First-principles data

According to DFT-HSE06, TiAs2-type hafnium diantimonide (010) (11.2 Å film) (remark: doubtful: it includes the strain energy of another functional's geometry) has a specific surface energy of 0.95 J/m².